Calculated properties

* Si(001)-(2×1) surface terminated with hydrogen except at the reaction site, band of the Ge-N stretch of NH2 bonded to Ge (mixed with the wag of NH2 bonded to Ge; the lower in wavenumber of 2 such; one mode per cell) at the reacting site after the step NH3(g) → NH2* + H* (at the two atoms of one dimer (bare Ge and bare Ge)), slab model with a cell area of 2.4 nm²: rev-vdW-DF2 (remark: the product may have lower forms) harmonic wavenumber 502 cm-1